First-principles data

When interstitial lithium at an undissociated basal-plane screw dislocation in gallium mononitride (P6_3mc) (Burgers vector 1/3⟨11-20⟩, line along ⟨11-20⟩, core structure: shuffle set, in the middle of a six-membered ring, one defect per 12.7 Å of line) is calculated with DFT-r2SCAN, the distance between Li and its closest neighboring atom at the core, charge +1 is 1.94 Å, the Löwdin charge on Li at the dislocation core in charge state +1 is 0.82 e, the lowest-energy site to core center distance (q = +1) is 3.3 Å and the excess Voronoi cell volume in the defect-free core at its preferred segregation site (charge state +1) is 0.9 %.